r2SCAN gives tetragonal AgKTe2 (P4/nmm, #129) an average volume per atom of 31.6 Å3/atom. PBE predicts that hexagonal BiCaCu (P63/mmc, #194) has a mass density of 6.81 g cm⁻³, a formation energy with respect to competing phases of 43 meV atom⁻¹, an energy of cohesion of 3.14 eV per atom and a density of states at the Fermi level of 0.06 per eV per atom. PBEsol predicts that hexagonal BaF6LuRb (P-6, #174) has a calculated energy gap of 6.54 eV. When BaCuLa2O5 (P4/mbm) is measured, the saturation moment per atom is 0.95 μB (La 422-phase, tetragonal P4/mbm, per Cu atom). r2SCAN gives brown-phase BaCuLa2O5 (remark: the magnetic order is undecided) a net magnetization of 0.11 μB per atom. r2SCAN predicts that orthorhombic HgMn2NiSe4 (Pmn21, #31) has an E_f of -0.57 eV per atom. HSE06 gives KY(SO4)2 (R-3) an E_f of -2.18 eV per atom. PBE predicts that monoclinic MnSc3Si3 (C2/m, #12) has a net magnetization of 0.00 μB per atom. r2SCAN predicts that monoclinic AgBi2O6V (P21, #4) has a rigidity modulus of 13.8 GPa and a modulus of elasticity of 39 GPa. HSE06 predicts that orthorhombic BaPbSe4Tl2 (I222, #23) has a calculated minimum direct band gap of 1.30 eV. r2SCAN predicts that orthorhombic Mn5P3 (Imm2, #44) has an average volume per atom of 16.8 Å3/atom. r2SCAN+rVV10 gives K2Al2Ti3O10 (C2/m) a B0 of 95 GPa. r2SCAN predicts that tetragonal H6La5Mn4Si4 (I4/mmm, #139) has a net magnetization of 0.00 μB per atom. r2SCAN gives rhombohedral Cd3CsS5Sc (R3m, #160) a formation energy with respect to competing phases of 40 meV atom⁻¹. Experiment gives GdO3V (Pnma) a density of 7.41 g/cm³ (perovskite, from unit-cell volume). r2SCAN+U gives perovskite GdO3V a mass density of 7.41 g cm⁻³ and a formation energy with respect to competing phases of -74 meV atom⁻¹. r2SCAN gives triclinic CoF7Fe (P-1, #2) a maximum local moment m_max of 3.07 Bohr magnetons and a spontaneous magnetization of 0.00 T. Measurements on EuI2 (monoclinic, P21/c) find a density of 5.5 g/cm³ (298 K). r2SCAN+rVV10 predicts that EuI2 (Pnma) has a mass density of 6.10 g cm⁻³, a formation energy with respect to competing phases of 25 meV atom⁻¹ and an energy of cohesion of 3.60 eV per atom. HSE06 predicts that monoclinic IIrTe (P21/c, #14) has a calculated energy gap of 0.98 eV. r2SCAN gives tetragonal As2CaFe2Hg (P4mm, #99) an E_f of -0.43 eV per atom. r2SCAN gives orthorhombic NiO4Rh2 (Imma, #74) a maximum local moment m_max of 1.52 Bohr magnetons, a spontaneous magnetization of 0.00 T and an energy of the lowest non-ferromagnetic order relative to the ferromagnetic state of -9 meV per magnetic atom. r2SCAN+U gives orthorhombic CrO4Ti (Pmn21, #31) a rigidity modulus of 114 GPa and a modulus of elasticity of 294 GPa. Experimentally, STl2 (R-3) has a formation enthalpy of -97.1 kJ/mol (298 K). r2SCAN+rVV10 predicts that trigonal STl2 (P31m, #157) has an E_f of -0.42 eV per atom. r2SCAN predicts that hexagonal GeLi4SiZn2 (P-6m2, #187) has a rigidity modulus of 44 GPa and a modulus of elasticity of 101 GPa. r2SCAN+rVV10 gives tetragonal CoKSe2 (I-42d, #122) a maximum local moment m_max of 1.76 Bohr magnetons, a spontaneous magnetization of 0.00 T, an absolute value of the spin polarization at EF of 0.0 % and an energy of the lowest non-ferromagnetic order relative to the ferromagnetic state of -109 meV per magnetic atom. PBE predicts that tetragonal AuFe4Pt3 (P4/mmm, #123) has a net magnetization of 1.63 μB per atom. r2SCAN, for the best-conducting or the mean polarisation predicts that tetragonal Co2KP2 (I4/mmm, #139) (wavelength: 633, thickness: 10) has a lowest plasmon energy for the electric field along the most conductive direction or averaged over directions of 14.94 eV. r2SCAN+rVV10 predicts that Zr2SnS6 (P-3m1) has a net magnetization of 0.00 μB per atom. r2SCAN predicts that tetragonal Hf4Ir5Os2Si6 (I4/mmm, #139) has a mass density of 14.25 g cm⁻³, a formation energy with respect to competing phases of 3 meV atom⁻¹, an energy of cohesion of 7.15 eV per atom and a density of states at the Fermi level of 0.53 per eV per atom. r2SCAN predicts that NaBO2 (P21/c) has a net magnetization of 0.00 μB per atom. PBE gives tetragonal BaLa2O5Pd (P4/mbm, #127) an E_f of -2.63 eV per atom. r2SCAN+U gives tetragonal F6Fe2K (P4/mmm, #123) a net magnetization of 0.00 μB per atom. r2SCAN predicts that RhB (P63/mmc) (no spin) has an average volume per atom of 10.5 Å3/atom. an independent-particle absorption spectrum (r2SCAN, shifted to HSE06's gap) predicts that orthorhombic Li2PRb (Pmmn, #59) (gap: HSE06, wavelength: 589, thickness: 500) has a calculated absorption onset relative to the band gap of 0.54 eV, an index of refraction n for 589 nm light of 2.63 and a refractive-index anisotropy at 589 nm of 0.318.